First-principles data

[r2SCAN+rVV10] MgRh6SiP3 in P-6m2: shear modulus = 74 GPa, Young's modulus = 201 GPa
[r2SCAN] calcium rhodium iridium oxide (Ca2RhIrO6) in P21/c: shear modulus = 74 GPa, Young's modulus = 196 GPa